DFT results

Crystal & Method & Valence-band offset (film minus the substrate) [eV] & Conduction-band offset (film minus the substrate) [eV] \\
\hline
I41/amd TiO2(112)/Pnma MoO3(100) & r²SCAN+rVV10 with HSE06 band edges & 1.92 & 2.31 \\
Fm-3m MgS(100)/F-43m CdS(100) & r²SCAN+rVV10 with HSE06 band edges & -0.403 & 1.32 \\
P63mc CdBr2(0001) [4H polytype]/F-43m GaAs(111)A, lattice match 2 & r²SCAN+rVV10 with HSE06 band edges & -3.59 & -1.01 \\
R-3 Ba2BiSbO6(0001)/P63/mmc MoTe2(0001) & r²SCAN+rVV10 with HSE06 band edges & 0.765 & 2.26 \\